A Si–Mn defect pair (Si_Ga–Mn_Ga) in α-gallium(III) nitride (charge 0, spin 5/2, about Cs symmetry, nucleus: Ga with 4 N at 1.90 to 1.96 Å, 3.19 Å from the atom with the most spin, mean of 2 alike) was studied in DD-PBE0 on HSE06 geometries, where its quadrupole coupling eQVzz/h of ⁶⁹Ga equals -11.1 MHz and its net spin on the atom (in its Voronoi cell) equals 0.011 electrons.